When the process e⁻ + Ta(SiH3)Cl4 → TaCl4⁻ + SiH3 (DEA, gas phase) is calculated with B2GP-PLYP-D3(BJ)//ωB97X-D3(BJ) (remark: not checked against measurements; a ground state's spin is unsure), the reaction threshold energy from thermochemistry at 0 K is 0.30 eV.
When an O atom (bonded to 1 In, 1 Ga and 1 Zn; 3.82 Å from the defect) at interstitial H (charge +1; as a hydroxyl; nearest metals Ga at 2.4 Å, Zn at 2.7 Å, Zn at 2.9 Å, Zn at 2.9 Å and Ga at 3.1 Å) in underdense amorphous InGaZnO4 of density 5.24 g/cm³ is calculated with r²SCAN (remark: not checked against measurements; a learned potential made the glass; without the cell's charged background, about 0.2 eV higher per unit of positive charge; with the core hole its sign may differ), the O 1s binding energy shift without final-state effects, relative to the O average in the defect-free film is 0.02 eV and the initial-state contribution to the O 1s binding energy shift, referenced to the same atom with no defect present is 0.18 eV.
We ran HSE06 (relaxed in HSE06) + transition-state theory with r2SCAN prefactors on V_O defect in amorphous In-Ga-Zn oxide, In/Ga/Zn = 1/2/1 (realization no. 2 of the 171-atom cell) (remark: a learned potential made the glass; not checked against measurements; corrected for the glass's own relaxation) and found that its log₁₀(D / cm² s⁻¹) at 100 °C for EF = E_CBM, including trapping at q = 0 is -18.7, its log₁₀(D / cm² s⁻¹) at 200 °C for EF = E_CBM, including trapping at q = 0 is -15.3, its log₁₀(D / cm² s⁻¹) at 300 °C for EF = E_CBM, including trapping at q = 0 is -13.1 and its log₁₀(D / cm² s⁻¹) at 400 °C for EF = E_CBM, including trapping at q = 0 is -11.6.
We ran HSE on Mo on Hf's site in monoclinic HfO2 (P21/c) (charge -1, spin 3/2, about C1 symmetry, nucleus: O with 3 Hf at 2.08 to 2.13 Å, 2.69 Å from the atom with the most spin) and found that its oxygen-17 hyperfine interaction tensor eigenvalue closest to zero is -9.32 MHz, its intermediate-magnitude principal value of the ¹⁷O hyperfine tensor is -9.59 MHz, its ¹⁷O HFC principal value Aii (greatest in magnitude) is -15.0 MHz and its core contribution to the ¹⁷O Fermi contact term is 1.29 MHz.
We ran r2SCAN ΔSCF on HSE06 geometries on a Zr atom (bonded to 7 O at 1.95 to 2.68 Å; 0.6 Å into the monoclinic ZrO2 from the interface) in a stack of interface model of monoclinic ZrO2(001) on a-SiO2 (remark: atoms' shifts narrowly missed their lab check; one small model of the interface) and found that its Zr 3d binding energy shift with respect to the average peak position within the monoclinic ZrO2 is 0.18 eV.
We ran PBE0-D3(BJ)/SMD//B3LYP-D4 on the wet-etch step in which H2SO4 in water breaks the Mo-O bond of the MoO3 cluster model MoO2(OH)-OMoO2OH (3 more waters included explicitly, 1 mol dm⁻³ etchant with its components already associated, metal first takes up the new ligand) (remark: this method missed its lab check; rough, as its top isn't a saddle; the metal has fewer neighbors than in many solids, so may react far more easily than its film; the metal may hold too few waters; ωB97M-V's barriers on metals are below measured ones; forms with a further bridge, which can be much lower, were left out) and found that its Gibbs free energy barrier at 25 °C (largest rise from the reactants or any preceding minimum) is 31.1 kJ/mol and its decadic logarithm of the Eyring–Polanyi rate per bond in s⁻¹ at 25 °C with the pre-formed etchant complex at 1 mol dm⁻³ is 7.4.
We ran LAK with a full core hole on r2SCAN geometries on the mean spectrum of 8 random O atoms in Ga2O3 (amorphous) (quenched sample no. 3, free of defects, convolved with a 1 eV broadening function, energies calibrated on the observed peak of ZnO) (remark: not checked against measurements; a learned potential made the glass) and found that its X-ray absorption cross-section σ at O K-edge peak 1 of 2 is 1.05 Mb and its O K-edge XANES peak height (absolute cross section, 2nd of 2 peaks) is 0.85 Mb.
When Si_i in cubic BP (charge state q = 0) is calculated with PBEsol (partly with r2SCAN force constants) + T-matrix and Boltzmann transport (remark: the same calculation in r2SCAN missed its lab check; from a small supercell, whose images affect the defect strongly), the phonon thermal conductivity at 300 K and a defect density of 1 × 10¹⁷ cm⁻³ is 492 W/(m K), the lattice thermal conductivity (LTC) with 1 × 10^18 defects/cm^3 at T = 300 K is 465 W/(m K), the lattice thermal conductivity (LTC) with 1 × 10^19 defects/cm^3 at T = 300 K is 345 W/(m K), the κL at 300 K with 1 × 10²⁰ defects/cm³ is 172 W/(m K) and the 300 K lattice thermal conductivity at a defect density of 1E21 cm-3 is 66.2 W/(m K).
When the TS for gas-phase activation of N2H4 by Pt(CH3)2 via oxidative addition to form Pt(CH3)2(NH2)2 (step 2 of the 2-step path with 2S+1 = 1) is calculated with ωB97X-D3(BJ) (remark: spin-contaminated), the N···N separation for the bond broken by the reaction is 2.00 Å, the breaking N–N bond order from Mayer analysis is 0.54, the Pt···N separation for the shorter bond made in the reaction is 1.96 Å, the Mayer bond order of the shorter Pt-N bond formed in the reaction is 0.82, the Pt···N separation for the longer bond made in the reaction is 2.22 Å and the platinum–nitrogen Mayer bond order for the longer bond formed during the reaction is 0.44.
We ran scalar-relativistic Hartree-Fock on a two-atom system of uncharged N and Ge in free space (lowest state found, E(AB) − E(A) − E(B)) (remark: not checked against measurements) and found that its pair interaction energy at an interatomic distance of 0.4 Å is 891.9 eV, its pair interaction energy at an interatomic distance of 0.45 Å is 629.6 eV, its pair interaction energy at an interatomic distance of 0.5 Å is 455.0 eV, its pair interaction energy at an interatomic distance of 0.6 Å is 253.8 eV, its pair interaction energy at an interatomic distance of 0.7 Å is 151.8 eV and its pair interaction energy at an interatomic distance of 0.8 Å is 94.53 eV.
When the band of the bend of OH bonded to two Al (the 2nd highest in wavenumber of 3 such; one mode per cell) at the reacting site before the step O-H* + MoF6 → O-MoF5* + HF on hydroxylated α-Al2O3(0001), with 15.3 bridging OH per nm² (1.4 nm² cell) is calculated with GGA-PBEsol (remark: not checked against measurements; less sure, as it couples to atoms that were held), the surface-normal component of the infrared intensity per cell is 0.0 km/mol.
When CH3CHCH on the Mo/Si-terminated (110) surface of tetragonal MoSi2 is calculated with rev-vdW-DF2 (remark: this method missed its lab check), the ΔE_form (ref. CH4(g) and H2(g)) is 2.04 eV.
When one Mg atom on free-standing single-layer h-BN with a tetravacancy (one N and its three neighbours) where O replaces each of the 6 rim atoms is calculated with r2SCAN+rVV10 (remark: this method missed its lab check; the saddle is unconfirmed), the energy at the top of the pass-through barrier, relative to the atom far from the sheet is 0.71 eV, the relative energy of the pass-through transition state (zero: Mg atom in its bulk) is 2.52 eV and the energy relative to an adatom on the pristine sheet at the transition state for passing through is 0.85 eV.
When Ir on Ti's site in amorphous Ti35Al15N50 (mean over sites) is calculated with PBEsol on r2SCAN geometries (remark: not checked against measurements; a learned potential made the glass; some hops don't start from their lowest state; some hops differ from the host atom's; sites were chosen for an easy hop of the host's atom), the defect-pair binding energy with a neighbouring V_Ti (positive: attractive, negative: repulsive) is -0.13 eV and the Q − Q_self for the vacancy hop, with Ti as the self-diffusing atom (barrier difference less binding) is -0.02 eV.
We ran r2SCAN+rVV10 on Os on Cu(100) in pseudomorphic registry (film thickness of 2 monolayers) and found that its E_vac − EF is 5.45 eV, its shortest distance between the first layer and substrate Cu atoms is 2.67 Å, its Bader charge per atom in the first layer is -0.01 e, its layer-resolved Hirshfeld spin moment per atom of the top layer, absolute value is 0.00 μ_B and its d-band center (εd) of the topmost layer relative to EF is -1.93 eV.
We ran RPBE//rev-vdW-DF2 on the reaction Ta(N(CH3)2)2N* + H* → Ta(N(CH3)2)N* + HN(CH3)2* on N-terminated ε-TaN(10-11) (remark: the saddle is only one stage's, and another may be higher; DFT didn't follow the whole path) and found that its activation barrier with respect to the separately adsorbed reactants is 2.10 eV.
We ran r²SCAN on a Ti atom (bonded to 3 N at 2.08 to 2.23 Å, 1 C at 2.09 Å and 2 O at 2.18 to 2.19 Å; bonded to the added C; in the electrode's outer plane that the polarization points away from) at C on O's site (1.4 Å outside the electrode's outer plane that the polarization points away from) in a stack of orthorhombic Hf0.5Zr0.5O2 sandwiched between two TiN(111) electrodes with 5.6 extra O/nm² (remark: one small model of the interface; the oxide has a head-to-head domain wall) and found that its ground-state net Bader charge on the titanium atom is 1.81 e.
We ran BEEF-vdW on rescaled rev-vdW-DF2 geometries on a single Cl-for-Al substitution 4.3 Å under the mixed Al–Rh termination of RhAl(110) (remark: the same calculation in rev-vdW-DF2 missed its lab check on pure metals) and found that its energy to replace one aluminum atom with chlorine, referred to gaseous HCl less half a molecule of H2 and to solid aluminum is 6.03 eV.
We ran r2SCAN ΔSCF on r2SCAN+rVV10 geometries on a C atom (bonded to 3 H and Si; one of 2 alike) of intact adsorbed SiMe2(NMe2)2 on adsorbate-free Mo(110) (adsorbed at an areal density of 0.89/nm²) (remark: not checked against measurements; at best metastable, as a reacted form is lower; the hole is probably overscreened in this small cell) and found that its C 1s core-level shift (CLS) referenced to C with 3 H and one Si as neighbors in the free SiMe2(NMe2)2 molecule, with the adsorbate-free substrate's work function added is -0.21 eV and its final-state (screening) part of the C 1s shift (relative to C bonded to 3 H and Si in gaseous SiMe2(NMe2)2, after adding the adsorbate-free surface's work function) is -2.32 eV.
When a parallel bilayer of MoS2 with its upper layer shifted 5/12 of the cell's long diagonal from AbA AbA stacking (under a vertical pressure of 8 GPa, sites lettered from the bottom, anions in capitals, AbA BcB is at 1/3) is calculated with r2SCAN+rVV10 (remark: not checked against measurements), the generalized stacking fault energy (enthalpy) relative to AbA BcB is 30.77 meV per unit cell, the van der Waals gap (distance between facing atomic planes) is 2.645 Å and the dipole potential step (upper vacuum relative to lower vacuum) is -93.5 mV.
When the reaction Al-O + H2O → Al-OH + H-O of one molecule with one Al-O bond in amorphous phase of MgAl2O4 (at one 1.84 Å bond picked for a low transition state, with the attacked Al bonded to 5 O, and the leaving O to 2 Al and 1 Mg at angles of 94° and 141° to the bond, with the molecule beside it, before it reacts) is calculated with r2SCAN+rVV10 (remark: a learned potential made the glass; other bonds change too), the distance between the attacked Al and the leaving O is 1.82 Å, the Al(attacked)–O(molecule) distance is 3.56 Å, the r(O_mol···H_transferred) is 1.01 Å and the interatomic distance between the departing O and the migrating H is 3.25 Å.
We ran RPBE on rescaled r2SCAN geometries on a free-standing 1.26 nm thick (100) film of cubic NiSi2 (nickel silicide) (Fm-3m) (9 atomic planes, both outermost planes Si, [001] transport at 300 K) (remark: not checked against measurements) and found that its G_ball/W (ΔEF = -0.2 eV) is 12.4 G₀/nm, its G_ball/W (ΔEF = -0.1 eV) is 12.6 G₀/nm, its G_ball/W (ΔEF = +0.1 eV) is 12.2 G₀/nm and its G_ball/W (ΔEF = +0.2 eV) is 11.7 G₀/nm.
When wurtzite Al0.83Sc0.17N alloyed with Ga at 33.3% of the cation sites (σ = 0, monodomain, single SQS configuration, Al24Ga16Sc8N48) is calculated with GGA-PBEsol (remark: not checked against measurements), the piezoelectric stress coefficient e33 is 1.59 C m⁻², the piezoelectric stress coefficient e31 is -0.61 C m⁻², the piezoelectric stress coefficient e15 is -0.32 C m⁻² and the thin-film piezoelectric stress constant e31,f (clamped) is -1.27 C m⁻².
We ran PBE0-D3(BJ) on the gas-phase reaction AsCl2(NEt2) → AsCl2 + NEt2 (remark: not checked against measurements) and found that its ΔH_diss(298 K) of the bond is 236.7 kJ/mol and its ΔS of reaction at T = 298 K and p = 1 bar is 189 J/(mol K).